First-principles data

When Fe4NbTi (space group No. 216) is calculated with r²SCAN, the magnetization M is 1.21 μB/atom.
We ran r2SCAN+rVV10 on BiI2Li5 (space group No. 156) and found that its magnetization M is 0.00 μB/atom.
When F5Mn2OV (space group No. 31) is calculated with r2SCAN+U (remark: the magnetic order is undecided), the magnetization M is 0.22 μB/atom.
When FeHgI4 (space group No. 82) is calculated with r2SCAN+U+rVV10, the magnetization M is 0.00 μB/atom.
When As2HfK2 (space group No. 72) is calculated with r2SCAN+rVV10, the magnetization M is 0.00 μB/atom.
We ran r²SCAN on Cl4HgLa2O2 (space group No. 115) and found that its magnetization M is 0.00 μB/atom.
We ran r²SCAN on As2Cu2Th (space group No. 164) and found that its magnetization M is 0.00 μB/atom.
When C6CuFeK2N6 (space group No. 2) is calculated with r²SCAN (remark: the magnetic order is undecided), the magnetization M is 0.06 μB/atom.
When B6U (space group No. 221) is calculated with PBE, the magnetization M is 0.00 μB/atom.
We ran PBEsol on La2PdCuGe6 (space group P4mm) and found that its magnetization M is 0.00 μB/atom.
We ran r²SCAN on HfAuAl (space group F-43m) and found that its magnetization M is 0.00 μB/atom.
We ran r2SCAN+D4 on NO2S2 (space group No. 8) and found that its magnetization M is 0.00 μB/atom.